DFT results

bare a-InGaZnO4 surface, surface In atom (bonded to 4 O; 4.2 Å below the adsorbate-free surface's top heavy atom) beside reacted F2 (split into F (on Ga and Zn) and F (on Zn)), surface coverage 0.86 nm⁻²; r2SCAN ΔSCF on r2SCAN+rVV10 geometries (remark: its lab check passed, but had no case like this; one small patch, and a learned potential made the glass; its calibration, in a metal, may not carry over; other products may be lower); In 3d5/2 XPS peak position on a binding-energy scale zeroed at the adsorbate-free surface's vacuum level and calibrated with one measured line: 450.62 eV